We ran RPBE//r2SCAN+rVV10 on the reaction O-H* + SiPh(OMe)3 → O-SiPh(OMe)2* + MeOH (first ligand exchange) on α-phase Al2O3(0001) surface after hydroxylation, with an areal density of bridging OH of 15.3 nm⁻² (lateral cell area of 1.37 nm²) (remark: r2SCAN+rVV10 missed its lab check on barriers; a higher saddle may lie on the way) and found that its activation barrier (from the adsorbed state) is 2.04 eV, its transition-state energy (relative to the separated reactants) is 2.48 eV, its reverse barrier (from the adsorbed products) is 1.92 eV and its overall barrier (largest rise from any state to a later one, desorption included) is 2.48 eV. We ran r2SCAN+rVV10 on the etch step (*O)2SiF2 + FNO(g) → (*O)SiF3 + *ONO (FNO breaking the Si-O back bond) on α-quartz SiO2(0001) at a coverage of 9.7 F nm⁻² (1.44 nm² slab model) (remark: this method missed its lab check on barriers; a lower path may exist) and found that its activation barrier (from the adsorbed state) is 0.64 eV, its transition-state energy (relative to the separated reactants) is 0.39 eV, its reverse barrier is 0.27 eV and its overall barrier (largest rise from any state to a later one) is 0.64 eV. When the reaction SiH3(NSi2H6) → SiH2(NSi2H6)* + H* on bare TiN(100) (1.16 nm² cell) is calculated with optB88-vdW//r2SCAN+rVV10 (remark: r2SCAN+rVV10 missed its lab check on barriers), the activation barrier (from the adsorbed state) is 1.05 eV and the transition-state energy (relative to the separated reactants) is -0.55 eV. When the reaction O-H* + AlMe3 → O-AlMe2* + CH4 (first ligand exchange) on hydroxylated HfO2 (monoclinic) (-111), 2.3 terminal + 2.3 bridging OH/nm^2 (lateral cell area of 1.31 nm²) is calculated with ωB97M-V//r2SCAN+rVV10 (remark: r2SCAN+rVV10 missed its lab check on barriers), the activation barrier (from the adsorbed state) is 0.73 eV, the transition-state energy (relative to the separated reactants) is -1.43 eV and the reverse barrier (from the adsorbed products) is 1.81 eV. We ran r2SCAN+rVV10 on the reaction CH4(g) → CH3* + H* (dissociative adsorption; CH3 goes to the Ga adatom and H to the N rest atom) at an adatom and the nearest rest atom (bare Ga and bare N) on clean GaN(000-1)-2×2 with Ga adatoms (1.05 nm² cell) (remark: this method missed its lab check on barriers) and found that its activation barrier (from the adsorbed state) is 0.99 eV, its transition-state energy (relative to the separated reactants) is 0.79 eV, its reverse barrier is 3.34 eV and its overall barrier (largest rise from any state to a later one) is 0.99 eV. We ran rev-vdW-DF2//r2SCAN+rVV10 on the etch step (*Si)SiH2F → *SiF + SiH2(g) (SiH2 leaving) on Si(111) with a full layer of H, one on each top Si atom (A = 1.15 nm² per surface cell) (remark: r2SCAN+rVV10 missed its lab check on barriers; the products lie above the transition state; the saddle covers only part of the step) and found that its activation barrier is 2.34 eV. We ran optB88-vdW//r2SCAN+rVV10 on the reaction O-H* + Ru(EtCp)2 → O-Ru(EtCp)* + EtCpH (Ru(EtCp)2 = bis(ethylcyclopentadienyl)ruthenium) at a full inhibitor layer of aniline (bound by aniline + OH* → C6H6N* + H2O; 3.9 per nm²), less one molecule per cell, on amorphous Ta2O5 with 4.7 OH/nm² (slab cell with a surface area of 1.27 nm²) (remark: not checked against measurements; crowded by its periodic images; from a constrained structure, not a true saddle; one patch of a glass that a learned potential made; the slab has a lower form) and found that its activation barrier (from the adsorbed state) is 1.01 eV. We ran RPBE//r2SCAN+rVV10 on the reaction C5H5* + H* → CpH (ligand's removal by adsorbed hydrogen; following CpH → C5H5* + H*) on clean iridium (111) surface (lateral cell area of 1.02 nm²) (remark: not checked against measurements) and found that its activation barrier is 0.84 eV, its reverse barrier (from the adsorbed products) is 0.40 eV and its overall barrier (largest rise from any state to a later one, desorption included) is 0.89 eV. We ran rev-vdW-DF2//r2SCAN+rVV10 on the etch step (*N)SnF3 + HF(g) → *NH + SnF4(g) (HF breaking the last Sn-N back bond; once the site has reacted with 2 HF; Sn in place of the reacting Si atom; the site also has a dative bond to *NH; the site also has a dative bond to *NH2) on (0001) face of beta-Si3N4 carrying 6.0 NH2 and 6.0 NH groups per square nanometer (1.50 nm² slab model) (remark: r2SCAN+rVV10 missed its lab check on barriers) and found that its activation barrier (from the adsorbed state) is 1.11 eV, its transition-state energy (relative to the separated reactants) is 0.41 eV, its reverse barrier (from the adsorbed products) is 1.63 eV and its overall barrier (largest rise from any state to a later one, desorption included) is 2.36 eV. When the reaction HfCp(NMe2)3 → Hf(C5H5)(NMe2)2* + NMe2* (HfCp(NMe2)3 = (cyclopentadienyl)tris(dimethylamido)hafnium) on bare Ru(0001) (1.01 nm² cell) is calculated with rev-vdW-DF2//r2SCAN+rVV10 (remark: r2SCAN+rVV10 missed its lab check on barriers; crowded by its periodic images), the activation barrier (from the adsorbed state) is 0.94 eV and the transition-state energy (relative to the separated reactants) is -1.78 eV. When the reaction butanal → C4H7O* + H* (by C-H scission) on W(110) (clean surface) (slab cell with a surface area of 1.13 nm²) is calculated with optB88-vdW//r2SCAN+rVV10 (remark: r2SCAN+rVV10 missed its lab check on barriers), the activation barrier (from the adsorbed state) is 0.36 eV and the transition-state energy (relative to the separated reactants) is -1.90 eV. When the ligand transfer F* + HCl → Cl* + HF, which hands Cl to a top Mg atom (originally bonded to 5 F) on (110) MgF2 (A = 1.58 nm² per surface cell) is calculated with HSE06-D3(BJ)//r2SCAN+rVV10 (remark: r2SCAN+rVV10 missed its lab check on barriers; no saddle was found; the ligand ends on another atom), the activation barrier (from the adsorbed state) is 1.06 eV.